Computed values

With PBEsol+U, we obtain for neutral interstitial Cu (Cu_i) in ZrVO4 (space group P2/c) (24-atom simulation cell) a net spin moment of the cell of 5 μB and a largest spin moment on one atom of 1.719 μB.

With GGA-PBEsol, we obtain for neutral interstitial H (H_i) in MgZnGa2Al2O8 (space group Imm2) (28-atom simulation cell) a net spin moment of the cell of 1 μB and a largest spin moment on one atom of 0.394 μB.

Calculations on Fe replacing Mn (Fe_Mn) in WMn4Al (space group F-43m) (substitution level 1/16) with GGA-PBEsol (remark: doubtful) yield a net spin moment of the cell of 6.463 μB.

Calculations on Bi substituting for Sn in Sn2ZrF8 (space group C2/m) (1 in 6) with GGA-PBEsol yield a net spin moment of the cell of 1 μB.

Calculations on Ru replacing Fe (Ru_Fe) (site 1 of 3) in Fe4OF7 (space group Imm2) (substitution level 1/12) with r2SCAN meta-GGA (remark: doubtful: the moment doesn't fit the electron count, so bands are partly filled on this k-mesh) yield a net spin moment of the cell of 3.929 μB and a largest spin moment on one atom of 3.825 μB.

With BEEF-vdW, we obtain for Ag replacing Cd (Ag_Cd) (site 3 of 5) in Cd5ZnS5Te (space group P3m1) (substitution level 1/20) (remark: doubtful: the moment doesn't fit the electron count, so bands are partly filled on this k-mesh) a net spin moment of the cell of 0.556 μB and a largest spin moment on one atom of 0.049 μB.

With DD-RSH-CAM, we obtain for a neutral B vacancy defect (Vac_B) in HgB2C8N8 (space group P-3m1) (38-atom simulation cell) a net spin moment of the cell of 1 μB and a largest spin moment on one atom of 0.630 μB.

With r²SCAN+D3(BJ)-ATM, we obtain for Sc replacing Ba (Sc_Ba) in Ba3W2O9 (space group R-3c) (substitution level 1/6) a net spin moment of the cell of 1 μB and a largest spin moment on one atom of 0.191 μB.

With r2SCAN meta-GGA, we obtain for Sc substituting for Ba in LiBaP (space group P-6m2) (1 in 8) a net spin moment of the cell of 1 μB and a largest spin moment on one atom of 0.465 μB.

Calculations on Ag substituting for Sr in scheelite-type SrMoO4 (space group I41/a) (1 in 4) with DFT-LDA yield a net spin moment of the cell of 1 μB and a largest spin moment on one atom of 0.370 μB.

With GGA-PBEsol, we obtain for P substituting for C in Al4CN2O (space group I-42m) (1 in 5) (remark: doubtful) a net spin moment of the cell of 0.098 μB and a largest spin moment on one atom of 0.001 μB.

With GGA-PBEsol, we obtain for a neutral Al vacancy defect (Vac_Al) (site 1 of 2) in Ga3Al2As4Sb (space group Cm) (30-atom simulation cell) (remark: doubtful) a net spin moment of the cell of 0.184 μB and a largest spin moment on one atom of 0.030 μB.

Calculations on Pt replacing Cu (Pt_Cu) in CsCu3O2 (space group P-3m1) (5.56% Pt-doped) with r²SCAN+rVV10 (remark: doubtful: the moment doesn't fit the electron count, so bands are partly filled on this k-mesh) yield a net spin moment of the cell of 0.838 μB and a largest spin moment on one atom of 0.219 μB.

Calculations on a neutral Ba vacancy defect (Vac_Ba) (site 3 of 3) in ordered BaSe0.25Te0.75 (space group Pmmm) (32-atom simulation cell) with WC (remark: doubtful: the moment doesn't fit the electron count, so bands are partly filled on this k-mesh) yield a net spin moment of the cell of 1.249 μB and a largest spin moment on one atom of 0.268 μB.

With r2SCAN meta-GGA, we obtain for C replacing O (C_O) (site 1 of 2) in SrZrO3 (space group Pnma) (substitution level 1/24) a net spin moment of the cell of 2 μB.

Calculations on Y replacing Nb (Y_Nb) in wolframite-type ScNbO4 (substitution level 1/4) with r2SCAN meta-GGA yield a net spin moment of the cell of 2 μB and a largest spin moment on one atom of 0.301 μB.

With PBEsol+SOC, we obtain for a neutral Se antisite on the Na site (Se_Na) (site 1 of 4) in Na4MgSi2Se6 (space group C2) (26-atom simulation cell) a net spin moment of the cell of 0.977 μB, a largest spin moment on one atom of 0.328 μB and a largest orbital moment on one atom, in size of 0.009 μB.

With r2SCAN meta-GGA, we obtain for Ca substituting for Lu in Lu2Ti2O7 (space group C2/m) (1 in 6) (remark: doubtful: the moment doesn't fit the electron count, so bands are partly filled on this k-mesh) a net spin moment of the cell of 0.883 μB and a largest spin moment on one atom of 0.076 μB.

Calculations on Hg replacing In (Hg_In) (site 1 of 4) in In4GaAl2N7 (space group Cm) (substitution level 1/8) with r2SCAN meta-GGA (remark: doubtful) yield a net spin moment of the cell of 0.333 μB and a largest spin moment on one atom of 0.105 μB.

Calculations on a neutral Se vacancy defect (Vac_Se) (site 3 of 3) in a sheet of Hf3TiS5Se3 (36-atom simulation cell) with DFT-LDA (remark: doubtful: the moment doesn't fit the electron count, so bands are partly filled on this k-mesh) yield a net spin moment of the cell of 0.514 μB and a largest spin moment on one atom of 0.116 μB.

With r²SCAN+D3(BJ), we obtain for V substituting for Nb in Li2NbO3 (space group C2/m) (1 in 6) a net spin moment of the cell of 2 μB and a largest spin moment on one atom of 1.503 μB.

With r2SCAN meta-GGA, we obtain for a neutral Au vacancy in a sheet of AuCoF6 (32-atom cell) a net spin moment of the cell of 11 μB and a largest spin moment on one atom of 2.124 μB.

With DFT-LDA, we obtain for Hf replacing Bi (Hf_Bi) (site 2 of 2) in triclinic BiTaO4 (substitution level 1/4) (remark: doubtful) a net spin moment of the cell of 0.002 μB and a largest spin moment on one atom of 0.000 μB.

Calculations on neutral interstitial P (P_i) in ZnP2O4H4 (space group Pmma) (44-atom simulation cell) with optB86b-vdW yield a net spin moment of the cell of 1 μB and a largest spin moment on one atom of 0.372 μB.

Calculations on Ga replacing Al (Ga_Al) in YMnAlS4 (space group Imma) (substitution level 1/4) with r2SCAN meta-GGA (remark: not the ground state) yield a net spin moment of the cell of 19.98 μB and a largest spin moment on one atom of 4.497 μB.

Calculations on Ga substituting for Se in AuCuSeS3 (space group P21/m) (12.5% Ga) with GGA-PBEsol (remark: doubtful) yield a net spin moment of the cell of 0.497 μB and a largest spin moment on one atom of 0.057 μB.

With r²SCAN+D3(BJ), we obtain for Re replacing In (Re_In) in cubic In2Ge2O7 (substitution level 1/8) (remark: doubtful) a net spin moment of the cell of 0.111 μB and a largest spin moment on one atom of 0.073 μB.

With BEEF-vdW, we obtain for Te replacing I (Te_I) (site 1 of 2) in CoI3 (space group C2/m) (substitution level 1/24) a net spin moment of the cell of 1.001 μB and a largest spin moment on one atom of 0.295 μB.

With r2SCAN meta-GGA, we obtain for Ge substituting for W in scheelite-type BaWO4 (space group I41/a) (25% Ge) a net spin moment of the cell of 2 μB and a largest spin moment on one atom of 0.589 μB.

With r2SCAN meta-GGA, we obtain for Ge replacing N (Ge_N) in CaMg2N2 (space group P-3m1) (substitution level 1/18) a net spin moment of the cell of 0.999 μB and a largest spin moment on one atom of 0.268 μB.

Calculations on a neutral Tl vacancy defect (Vac_Tl) in RbTlS5 (space group Cm) (28-atom simulation cell) with DFT-LDA yield a net spin moment of the cell of 1 μB and a largest spin moment on one atom of 0.152 μB.

Calculations on Br substituting for O in MgO2 (space group Pa-3) (1 in 32) with GGA-PBEsol yield a net spin moment of the cell of 1 μB and a largest spin moment on one atom of 0.507 μB.